amorphous InGaZnO4 of low density (4.75 g/cm³), In atom (neighbours O at 2.09, 2.11, 2.14, 2.14 and 2.29 Å; nearest metal Ga at 3.08 Å; 3.05 Å from the defect) at an O vacancy holding two H (charge +1; as H2; the missing O was bonded to 1 Ga and 2 Zn; nearest metals Ga at 1.8 Å, Zn at 2.6 Å, Zn at 2.8 Å, In at 3.1 Å and Ga at 3.7 Å)
functional: LAK on r2SCAN geometries
remark: a learned potential made the glass; the structure isn't a minimum in HSE06; this form is never the stable one in HSE06
spin-up minus spin-down s-electron count in the atomic PAW sphere: -0.001 electrons
p component of the local spin magnetization in the PAW sphere: -0.003 electrons
net spin of d character in the atom's projector augmented-wave sphere: 0.001 electrons